We ran r²SCAN on a two-dimensional structure of WReS4 (remark: doubtful: the cell may not be fully relaxed) and found that its length of lattice vector a is 3.189 Å, its lattice constant b is 5.537 Å, its mean nearest-neighbour distance is 2.390 Å, its vertical distance between the top and bottom atoms is 3.192 Å, its shortest Re–neighbor distance in the first coordination shell is 2.372 Å and its longest center-to-vertex distance in the Re coordination polyhedron is 2.410 Å.
When BaTiO3 (R3m) is measured, a = 5.656, c = 6.951 Å (rhombohedral, hexagonal axes). When BaTiO3 (tetragonal, P4mm) is measured, the density is 6.016 g/cm³ (powder, X-ray density, XRD Rietveld). We ran PBEsol on rhombohedral BaTiO3 and found that its length of lattice vector a is 5.658 Å, its lattice parameter c is 6.956 Å, its density ρ is 6.025 g/cm^3, its mean nearest-neighbour distance is 2.061 Å, its shortest Ba–neighbor distance in the first coordination shell is 2.771 Å and its longest center-to-vertex distance in the Ba coordination polyhedron is 2.903 Å.
We ran PBE on InGa4P3As2 (R3m, rhombohedral) ((10-10) biaxial strain, ε = +2%) and found that its calculated band gap is 0.58 eV.
When AlAu2 (I4/mmm) (on the lattice of ScAu2) is calculated with PBEsol, the mean nearest-neighbour distance is 2.802 Å and the average Al-site bond length (10 nearest neighbors) is 2.867 Å.